{"formula": "RbO3Cl", "sg": "P21/m", "xc": "HSE06", "calculated direct gap Eg,dir [eV]": 7.511}
{"formula": "MgAg5Ca", "sg": "I-4m2, No. 119", "xc": "LAK", "average volume per atom [Å³ per atom]": 21.6}
{"formula": "Pd5Hf", "sg": "Cmmm, No. 65", "xc": "HSE06", "calculated electronic band gap [eV]": 0.00}
{"formula": "SnGeHgO2Cl2", "sg": "Cm, No. 8", "xc": "PBEsol", "softest optical mode frequency at q = 0 (negative if unstable) [1/cm]": -87.74, "average high-frequency dielectric constant": 5.650, "direction-averaged n(0)": 2.377}
{"formula": "BaSeBr", "sg": "Immm", "xc": "HSE06", "calculated electronic band gap [eV]": 2.60}
{"formula": "Cu2Sb-type MnAlGe", "sg": "P4/nmm", "case": "-2% biaxial strain in the (110) plane", "xc": "r2SCAN+rVV10", "net magnetization [μB per atom]": 0.76, "expt.": "unstrained MnAlGe (Cu2Sb type, P4/nmm): saturation moment per atom = 0.567 μB (spontaneous moment)"}
{"formula": "CaSrBa2C4O12", "sg": "Pm, No. 6", "xc": "r2SCAN+rVV10", "remark": "doubtful", "effective mass of electrons [m_0]": 1.04}
{"formula": "Ga3InP2As2", "sg": "P3m1, No. 156", "xc": "r2SCAN", "heat of formation [eV/atom]": -0.41}
{"formula": "RbNaIn2Si2", "sg": "P4mm", "xc": "PBEsol", "heat of formation [eV/atom]": 0.04}
{"formula": "V2CaO4", "sg": "Fd-3m, No. 227", "xc": "TASK", "net magnetization [μB per atom]": 0.57}
{"formula": "MoNb3Hf2", "sg": "Cmmm, No. 65", "xc": "SevenNet-0 (machine-learned potential)", "heat of formation [eV/atom]": 0.00}
{"formula": "AlInScZr", "sg": "I4/mmm, No. 139", "xc": "PET-OMat-S (machine-learned potential)", "softest optical mode frequency at q = 0 (negative if unstable) [1/cm]": 103.1}
{"formula": "Cu3Pt2", "sg": "R-3m, No. 166", "xc": "HSE06", "D(E) averaged from about 0.2 eV below to about 0.2 eV above EF [states/eV per atom]": 0.277, "Hill shear modulus [GPa]": 74.50, "Young's modulus E in the Hill approximation [GPa]": 197.4, "single-crystal elastic constant C11 [GPa]": 353.8, "single-crystal elastic constant C12 [GPa]": 128.2, "single-crystal elastic constant C13 [GPa]": 115.7}
{"formula": "Ti3ZrHf2N6", "sg": "C2/m, No. 12", "case": "+0.8% uniaxial strain parallel to [100]", "xc": "PET-MAD-S 1.6 (machine-learned potential)", "remark": "without LO-TO splitting", "maximum zone-center phonon frequency (no LO-TO splitting) [1/cm]": 555}
{"formula": "Fe3Al2Ge", "sg": "P-3m1", "case": "on the lattice of Fe3Al2Si", "xc": "PET-OMat-S (machine-learned potential)", "softest optical mode frequency at q = 0 (negative if unstable) [1/cm]": 182.4}
{"formula": "InAsS3", "sg": "C2/m", "xc": "HSE06+D3(BJ)", "calculated direct gap Eg,dir [eV]": 2.006}
{"formula": "Sc5BN6", "sg": "P2/m, No. 10", "xc": "r2SCAN", "effective mass of electrons [m_0]": 0.24}
{"formula": "BiCa4Se2I", "sg": "I4/mmm, No. 139", "case": "lattice fixed to that of Ca4BiTe2I", "xc": "r2SCAN", "average high-frequency dielectric constant": 5.985, "direction-averaged n(0)": 2.446}
{"formula": "CdSrAsI", "sg": "R-3m, No. 166", "case": "-2% equibiaxial strain in (0001)", "xc": "r2SCAN+D3(BJ)", "strain component in the direction normal to (0001) [%]": 1.409}
{"formula": "Cu2CdPbS2Te2", "sg": "Fmm2", "case": "at 2 GPa", "xc": "AM05", "D(E) averaged from about 0.2 eV below to about 0.2 eV above EF [states/eV per atom]": 0.314}
{"formula": "chalcopyrite InAgTe2", "case": "at 1 GPa", "xc": "HISS", "calculated electronic band gap [eV]": 1.44, "expt.": "InAgTe2 (I-42d) at ambient pressure: band gap = 1.0 eV (approximate)"}
{"formula": "MoWO4", "sg": "R3m, No. 160", "xc": "DD-RSH-CAM", "calculated direct gap Eg,dir [eV]": 2.212}
{"formula": "Co3SiAl2", "sg": "P4/mmm, No. 123", "xc": "HSE06", "net magnetization [μB per atom]": 0.31}
{"formula": "Cd3MgS4", "sg": "C2/m, No. 12", "xc": "r2SCAN", "remark": "without LO-TO splitting", "maximum zone-center phonon frequency (no LO-TO splitting) [1/cm]": 286}
{"formula": "IrKRb2Br6", "sg": "Fm-3m, No. 225", "xc": "r2SCAN", "average volume per atom [Å³ per atom]": 34.3}
{"formula": "Y2CuS3", "sg": "P-3m1, No. 164", "xc": "PBEsol", "remark": "without LO-TO splitting", "maximum zone-center phonon frequency (no LO-TO splitting) [1/cm]": 316}
{"formula": "AlAgBa", "sg": "P4/nmm, No. 129", "xc": "r2SCAN", "D(E) averaged from about 0.2 eV below to about 0.2 eV above EF [states/eV per atom]": 0.901, "Drude plasma energy ħω_p averaged over directions [eV]": 3.514, "in-plane Drude plasma frequency [eV]": 4.142, "Drude plasma energy ħω_p along the c axis [eV]": 1.650, "ρ0λ averaged over transport directions [10⁻¹⁶ Ω m²]": 16.89, "resistivity–mean free path product in the basal plane [10⁻¹⁶ Ω m²]": 12.25}
{"formula": "PdIrSr2N2", "sg": "Pmmm, No. 47", "xc": "optB88-vdW", "D(E) averaged from about 0.2 eV below to about 0.2 eV above EF [states/eV per atom]": 0.370}
{"formula": "Zr2CoNi", "sg": "P21/m", "case": "-1% biaxial strain in the (001) plane", "xc": "r2SCAN", "D(E) averaged from about 0.2 eV below to about 0.2 eV above EF [states/eV per atom]": 0.823, "strain energy [meV atom⁻¹]": 1.661, "avg. in-plane stress (+ = tension) [GPa]": -1.589}
{"formula": "SnPbGe3Si3", "sg": "Pm", "case": "-2% biaxial strain in the (001) plane", "xc": "HSE06", "average volume per atom [Å³ per atom]": 24.1}
{"formula": "Al2Ga2ScN5", "sg": "R3m, No. 160", "case": "-0.5% equibiaxial strain in (0001)", "xc": "GW (G0W0 from HSE06)", "calculated electronic band gap [eV]": 4.15}
{"formula": "AlPd2Y", "sg": "P63/mmc, No. 194", "case": "at 6 GPa", "xc": "r2SCAN", "average volume per atom [Å³ per atom]": 17.8}